Computed values

r²SCAN gives C at the N position in hexagonal Ca₃N (P6₃/mcm, hexagonal) (1 of 6 replaced) a density of electronic states g(E) within roughly 0.4 eV on either side of the Fermi level of 0.503 states/eV per atom. r²SCAN gives Pd substituting for Co in Nb3Mo3CoAl (R3) (1 in 4) a unit cell dimension a of 7.118 Å, a cell length c of 8.712 Å, an average of the 12 shortest interatomic distances from the doping site of 2.854 Å and a relative change in volume per atom of 0.815 %.